r2SCAN gives orthorhombic La2ScTaO7 (#65) a density of 6.518 g/cm³, a mean distance to the nearest neighbour of 2.138 Å, a lattice constant a of 7.404 Å, a lattice constant b of 10.93 Å, a lattice constant c of 3.875 Å and a mean distance from the Sc site to its 8 nearest neighbours of 2.454 Å.

r2SCAN+D3(BJ) predicts that cubic InS (#225) has a density of 5.536 g/cm³, a mean distance to the nearest neighbour of 2.803 Å, a lattice constant a of 5.606 Å and a shortest distance from In to another atom of 2.803 Å. When InS (Pnnm) is measured, the density is 5.18 g/cm³.

PBEsol predicts that rock salt SnSb (#225) (biaxially strained by +2.4% in the (001) plane) has a density of 6.782 g/cm³, a mean distance to the nearest neighbour of 3.028 Å, a shortest distance from Sn to its first shell of neighbours of 3.028 Å, a longest distance from Sn to its first shell of neighbours of 3.118 Å and a strain normal to the (001) plane of -0.553 %. In experiments on unstrained SnSb (B1, Fm-3m), the density is 6.94 g/cm³.

r2SCAN gives orthorhombic Y2Sc5AlN8 (#21) a density of 4.686 g/cm³, a mean distance to the nearest neighbour of 2.235 Å, a lattice constant a of 6.492 Å, a lattice constant b of 9.101 Å, a lattice constant c of 6.496 Å and a mean distance from the Al site to its 6 nearest neighbours of 2.235 Å.